DFT results

We ran DFT (r2SCAN) on HfRhPd2 (P4/mmm) and found that its average volume per atom is 15.5 Å³ per atom.